Calculated properties

| Formula | Space group | Method | Remark | Heat of formation [eV atom⁻¹] |
|---|---|---|---|---|
| tetragonal barium ruthenium phosphide BaRu<sub>2</sub>P<sub>2</sub> | I4/mmm | PBEsol | - | -1.0 |
| orthorhombic BrSTb | Pmmn | MACE-MPA-0 (machine-learned potential) | not the ground state; doubtful: it includes the strain energy of another functional's geometry | -2.1 |